{"formula": "Ta3Nb4CN6", "sg": "I4mm, No. 107", "case": "O_N center (site 3 of 6), 16.7% O doping", "xc": "HSE12", "density of states within about 0.4 eV of the Fermi level [states/eV per atom]": 0.294}
{"formula": "4Hb-tantalum disulfide", "case": "Mg_Ta center (site 1 of 2), 1 out of 12", "xc": "r²SCAN+D3(BJ)", "substitution energy [eV]": 0.59}
{"formula": "YbPtSb", "sg": "F-43m, No. 216", "case": "(110) surface plane, film 9.2 angstroms in thickness", "xc": "r2SCAN", "remark": "doubtful", "density of states within about 0.2 eV of the Fermi level [states/eV per atom]": 4.772}
{"formula": "Mg15Si", "sg": "P-6m2, No. 187", "case": "neutral Si_i center, calculated in a cell of 48 atoms", "xc": "HSE06", "density of states within about 0.4 eV of the Fermi level [states/eV per atom]": 0.341}
{"formula": "ScNi2Zn", "sg": "P4/mmm, No. 123", "xc": "PBEsol", "remark": "doubtful", "mean Fermi velocity [10⁵ m/s]": 4.289}
{"formula": "CaMgGe", "sg": "P4/nmm, No. 129", "case": "As_Ge center, 1 out of 8", "xc": "r2SCAN", "remark": "doubtful: the moment doesn't fit the electron count, so bands are partly filled on this k-mesh", "net spin moment of the cell [μB]": 0.738, "largest spin moment on one atom [μB]": 0.043}
{"formula": "Zr2SeTe3", "sg": "P-3m1, No. 164", "xc": "r²SCAN+SOC", "calculated band gap [eV]": 0.00}
{"formula": "Ge6SnTe8", "sg": "R-3, No. 148", "case": "sheet, 1L", "xc": "r²SCAN+rVV10", "calculated smallest direct gap [eV]": 0.505}
{"formula": "Pd2SbTe3", "sg": "P-3, No. 147", "case": "Bi_Sb center, 1 out of 6", "xc": "r2SCAN", "substitution energy [eV]": -0.03}
{"formula": "La2Pd2Au3", "sg": "C2/m", "case": "neutral B interstitial, 28-atom cell, from the pure elements", "xc": "vdW-DF2", "remark": "doubtful: it includes the strain energy of another functional's geometry", "defect formation energy [eV]": 2.78}
{"formula": "Sc4Te4Se", "sg": "C2/m, No. 12", "case": "(110) surface plane, film 7.5 angstroms in thickness", "xc": "LDA", "work function [eV]": 4.05}
{"formula": "Cd3ZnS3Se", "sg": "Cm, No. 8", "xc": "PBEsol", "remark": "without LO-TO splitting", "top optical phonon [cm-1]": 298}